DFT results

[DFT-HSE06] tetragonal Li2GaBS4 (I-4, No. 82): calculated band gap = 4.04 eV